Simulation summary

a-In-Zn-O (cation ratio In:Zn = 2:1), O atom (bonded to 2 In and 2 Zn; 3.17 Å from the defect) at interstitial H (charge -1; as a hydroxyl; nearest metals Zn at 2.4 Å, Zn at 2.5 Å, Zn at 2.5 Å, Zn at 2.6 Å and In at 3.0 Å)
functional: r²SCAN
remark: not checked against measurements; a learned potential made the glass; it may ionize in a larger cell; metals trap two of the electrons, and in HSE06 such forms are almost never as stable as charge +1; without the cell's charged background, about 0.2 eV higher per unit of positive charge; with the core hole its sign may differ
initial-state ΔBE(O 1s) vs. the O mean in the defect-free film: -0.72 eV
ΔEB(O 1s, initial state) with respect to the same site in the defect-free cell: -0.19 eV

amorphous multicomponent oxide with In, Ga and Zn cations in a mole ratio of 1:2:1, O atom (bonded to 3 In and 1 Ga; 3.71 Å from the defect) at an O vacancy with one H 3.9 Å away (charge -1; as H on metal; the missing O was bonded to 1 In and 2 Ga; the metals nearest to the vacant site are In at 1.4 Å, Ga at 1.7 Å, Zn at 2.2 Å, Ga at 2.8 Å and Zn at 3.6 Å)
functional: r²SCAN
remark: not checked against measurements; a learned potential made the glass; metals trap two of the electrons, and in HSE06 such forms are almost never as stable as charge +1; without the cell's charged background, about 0.2 eV higher per unit of positive charge; with the core hole its sign may differ
initial-state ΔBE(O 1s) vs. the O mean in the defect-free film: -0.13 eV
ΔEB(O 1s, initial state) with respect to the same site in the defect-free cell: 0.14 eV

Ga₂O₃ (amorphous), O atom (bonded to 3 Ga; 2.83 Å from the defect) at an O vacancy with one H 3.0 Å away (charge -1; as H on metal; the missing O was bonded to 3 Ga; the metals nearest to the vacant site are Ga at 1.5 Å, Ga at 1.8 Å, Ga at 2.3 Å, Ga at 3.2 Å and Ga at 3.5 Å)
functional: r²SCAN
remark: not checked against measurements; a learned potential made the glass; metals trap two of the electrons; without the cell's charged background, about 0.2 eV higher per unit of positive charge; with the core hole its sign may differ
initial-state ΔBE(O 1s) vs. the O mean in the defect-free film: -0.28 eV
ΔEB(O 1s, initial state) with respect to the same site in the defect-free cell: -0.14 eV

amorphous multicomponent oxide with In, Ga and Zn cations in a mole ratio of 1:1:4, O atom (bonded to 1 In and 3 Zn; 3.31 Å from the defect) at an O vacancy (charge +2; the missing O was bonded to 1 In and 3 Zn; nearest metals Zn at 1.8 Å, Zn at 2.0 Å, Zn at 2.2 Å, In at 2.4 Å and Ga at 3.5 Å)
functional: r²SCAN
remark: not checked against measurements; a learned potential made the glass; without the cell's charged background, about 0.2 eV higher per unit of positive charge; with the core hole its sign may differ
initial-state ΔBE(O 1s) vs. the O mean in the defect-free film: 0.23 eV
ΔEB(O 1s, initial state) with respect to the same site in the defect-free cell: 0.07 eV

a-Ga-Zn-O (cation ratio Ga:Zn = 1:1), O atom (neighbours Ga at 1.83 Å (which has 4 O), Ga at 1.86 Å (4 O), Zn at 2.03 Å (4 O)), non-defective cell, melt-quench realization 6
functional: r²SCAN
remark: not checked against measurements; a learned potential made the glass
initial-state ΔBE(O 1s) vs. the O mean in the defect-free film: -0.08 eV

a-In-Zn-O (cation ratio In:Zn = 1:1), O atom (bonded to 3 In and 1 Zn; 3.19 Å from the defect) at interstitial H (charge +1; as a hydroxyl; nearest metals In at 2.4 Å, Zn at 2.4 Å, In at 2.7 Å, Zn at 2.7 Å and In at 2.7 Å)
functional: r²SCAN
remark: not checked against measurements; a learned potential made the glass; without the cell's charged background, about 0.2 eV higher per unit of positive charge; with the core hole its sign may differ
initial-state ΔBE(O 1s) vs. the O mean in the defect-free film: 0.39 eV
ΔEB(O 1s, initial state) with respect to the same site in the defect-free cell: 0.21 eV

amorphous multicomponent oxide with In, Ga and Zn cations in a mole ratio of 3:1:1, O atom (bonded to 3 In and 1 Zn; 3.26 Å from the defect) at an O vacancy with one H 2.8 Å away (charge -1; as H on metal; the missing O was bonded to 3 In; the metals nearest to the vacant site are In at 1.6 Å, In at 1.8 Å, In at 2.3 Å, In at 3.2 Å and Ga at 3.6 Å)
functional: r²SCAN
remark: not checked against measurements; a learned potential made the glass; it may ionize in a larger cell; metals trap two of the electrons, and in HSE06 such forms are almost never as stable as charge +1; without the cell's charged background, about 0.2 eV higher per unit of positive charge; with the core hole its sign may differ
initial-state ΔBE(O 1s) vs. the O mean in the defect-free film: -0.17 eV
ΔEB(O 1s, initial state) with respect to the same site in the defect-free cell: 0.16 eV

melt-quenched amorphous InGaZnO₄ (quench rate 3 K/ps), O atom (bonded to 2 Ga and 2 Zn; 2.78 Å from the defect) at interstitial H (charge -1; as a hydroxyl; nearest metals Ga at 2.4 Å, Ga at 2.4 Å, Zn at 2.6 Å, Ga at 3.2 Å and Ga at 3.3 Å)
functional: r²SCAN
remark: not checked against measurements; a learned potential made the glass; it may ionize in a larger cell; metals trap two of the electrons, and in HSE06 such forms are almost never as stable as charge +1; without the cell's charged background, about 0.2 eV higher per unit of positive charge; with the core hole its sign may differ
initial-state ΔBE(O 1s) vs. the O mean in the defect-free film: 0.08 eV
ΔEB(O 1s, initial state) with respect to the same site in the defect-free cell: 0.05 eV

a-Ga-Zn-O (cation ratio Ga:Zn = 2:1), O atom (bonded to 2 Ga and 1 Zn; 3.12 Å from the defect) at an O vacancy (charge +2; the missing O was bonded to 2 Ga and 2 Zn; nearest metals Ga at 2.1 Å, Zn at 2.2 Å, Ga at 2.4 Å, Ga at 3.5 Å and Zn at 3.5 Å)
functional: r²SCAN
remark: not checked against measurements; a learned potential made the glass; includes a lasting rearrangement of the glass; without the cell's charged background, about 0.2 eV higher per unit of positive charge; with the core hole its sign may differ
initial-state ΔBE(O 1s) vs. the O mean in the defect-free film: -0.31 eV
ΔEB(O 1s, initial state) with respect to the same site in the defect-free cell: 0.20 eV

amorphous multicomponent oxide with In, Ga and Zn cations in a mole ratio of 1:4:1, O atom (bonded to 1 In and 3 Ga; 3.20 Å from the defect) at an O vacancy (charge +2; the missing O was bonded to 3 Ga; nearest metals Ga at 1.6 Å, Ga at 2.3 Å, Ga at 3.0 Å, Ga at 3.2 Å and Ga at 3.3 Å)
functional: r²SCAN
remark: not checked against measurements; a learned potential made the glass; includes a lasting rearrangement of the glass; without the cell's charged background, about 0.2 eV higher per unit of positive charge; with the core hole its sign may differ
initial-state ΔBE(O 1s) vs. the O mean in the defect-free film: 0.25 eV
ΔEB(O 1s, initial state) with respect to the same site in the defect-free cell: 0.02 eV

a-In-Ga-O (cation ratio In:Ga = 1:2), O atom (bonded to 1 In and 3 Ga; to 3 Ga without the defect; 3.11 Å from the defect) at interstitial H (charge -1; as a hydroxyl; nearest metals Ga at 2.5 Å, Ga at 2.5 Å, Ga at 2.5 Å, Ga at 2.6 Å and In at 2.8 Å)
functional: r²SCAN
remark: not checked against measurements; a learned potential made the glass; metals trap two of the electrons, and in HSE06 such forms are almost never as stable as charge +1; includes a lasting rearrangement of the glass; without the cell's charged background, about 0.2 eV higher per unit of positive charge; with the core hole its sign may differ
initial-state ΔBE(O 1s) vs. the O mean in the defect-free film: 0.24 eV
ΔEB(O 1s, initial state) with respect to the same site in the defect-free cell: -0.51 eV

a-Ga-Zn-O (cation ratio Ga:Zn = 5:1), O atom (bonded to 2 Ga and 1 Zn; 2.68 Å from the defect) at interstitial H (charge -1; as a hydroxyl; nearest metals Ga at 2.4 Å, Ga at 2.6 Å, Zn at 2.6 Å, Ga at 2.7 Å and Zn at 2.9 Å)
functional: r²SCAN
remark: not checked against measurements; a learned potential made the glass; metals trap two of the electrons; includes a lasting rearrangement of the glass; without the cell's charged background, about 0.2 eV higher per unit of positive charge; with the core hole its sign may differ
initial-state ΔBE(O 1s) vs. the O mean in the defect-free film: 0.30 eV
ΔEB(O 1s, initial state) with respect to the same site in the defect-free cell: 0.05 eV

amorphous In-Ga-Zn oxide (In:Ga:Zn = 10:1:1), O atom (bonded to 3 In; 3.88 Å from the defect) at interstitial H (charge -1; as a hydroxyl; nearest metals In at 2.6 Å, In at 2.6 Å, In at 2.7 Å, In at 2.8 Å and In at 3.1 Å)
functional: r²SCAN
remark: not checked against measurements; a learned potential made the glass; it may ionize in a larger cell; metals trap two of the electrons, and in HSE06 such forms are almost never as stable as charge +1; without the cell's charged background, about 0.2 eV higher per unit of positive charge; with the core hole its sign may differ
initial-state ΔBE(O 1s) vs. the O mean in the defect-free film: 0.09 eV
ΔEB(O 1s, initial state) with respect to the same site in the defect-free cell: 0.04 eV

amorphous multicomponent oxide with In, Ga and Zn cations in a mole ratio of 2:1:2, O atom (bonded to 2 Ga and 2 Zn; 3.41 Å from the defect) at an O vacancy holding one H (charge +1; as H on metal; the missing O was bonded to 1 In and 3 Zn; nearest metals Zn at 1.9 Å, Zn at 2.3 Å, Zn at 2.5 Å, In at 2.8 Å and Zn at 3.8 Å)
functional: r²SCAN
remark: not checked against measurements; a learned potential made the glass; without the cell's charged background, about 0.2 eV higher per unit of positive charge; with the core hole its sign may differ
initial-state ΔBE(O 1s) vs. the O mean in the defect-free film: -0.45 eV
ΔEB(O 1s, initial state) with respect to the same site in the defect-free cell: -0.05 eV

a-In-Ga-O (cation ratio In:Ga = 1:1), O atom (bonded to 2 In and 2 Ga; 3.56 Å from the defect) at an O vacancy holding one H (charge -1; as H on metal; the missing O was bonded to 3 In and 1 Ga; nearest metals Ga at 1.7 Å, In at 2.0 Å, In at 2.4 Å, In at 2.7 Å and In at 2.9 Å)
functional: r²SCAN
remark: not checked against measurements; a learned potential made the glass; the structure isn't a minimum in HSE06; it may ionize in a larger cell; metals trap two of the electrons, and in HSE06 such forms are almost never as stable as charge +1; without the cell's charged background, about 0.2 eV higher per unit of positive charge; with the core hole its sign may differ
initial-state ΔBE(O 1s) vs. the O mean in the defect-free film: -0.22 eV
ΔEB(O 1s, initial state) with respect to the same site in the defect-free cell: -0.05 eV

amorphous multicomponent oxide with In, Ga and Zn cations in a mole ratio of 1:3:6, O atom (bonded to 1 Ga and 2 Zn; 2.77 Å from the defect) at an O vacancy holding one H (charge +1; as H on metal; the missing O was bonded to 1 Ga and 3 Zn; nearest metals Ga at 1.8 Å, Zn at 2.0 Å, Zn at 2.3 Å, Zn at 2.8 Å and Ga at 3.4 Å)
functional: r²SCAN
remark: not checked against measurements; a learned potential made the glass; without the cell's charged background, about 0.2 eV higher per unit of positive charge; with the core hole its sign may differ
initial-state ΔBE(O 1s) vs. the O mean in the defect-free film: 0.09 eV
ΔEB(O 1s, initial state) with respect to the same site in the defect-free cell: 0.07 eV